Formula & Symmetry & Case & Method & Voronoi atomic spin population ρ [electrons] \\
\hline
β-Ga2O3 & C2/m & Li incorporated on the Ga sublattice neighboring Zr incorporated on the Ga sublattice, charge +1, spin 1, on the Ga site with 4 O at a mean 1.84 Å and the Ga site with 6 O at a mean 2.00 Å, about C1 symmetry, nucleus: Zr with 6 O at 2.03 to 2.17 Å, part of the defect, 4.85 Å from the atom with the most spin & DD-PBE0 on HSE06 geometries & 0.000 \\